Simulation summary

1. isolated slab with 6 metal-atom layers built from bulk P21/c ZrO2 in the (-111) orientation, 2 H2O per face per 44 Å² cell, with 2 Y substituting Zr and 1 O vacancy in the same cell, dopants in cation layer 2: one-shot HSE06 on r²SCAN+rVV10 orbitals and geometries (remark: not checked against measurements) E_sol (from bixbyite Y2O3, releasing m-ZrO2) 0.472 eV per Y
2. Pca2_1 HfO2 (111) slab in vacuum (6 cation layers), P along c, +P face capped with 1 OH⁻ and −P face with 1 H⁺, 2 Y substituting Hf plus 1 O vacancy per 45 Å² cell, dopants at the film center: one-shot HSE06 on r²SCAN+rVV10 orbitals and geometries (remark: not checked against measurements) E_sol (from bixbyite Y2O3, releasing m-HfO2) 0.320 eV per Y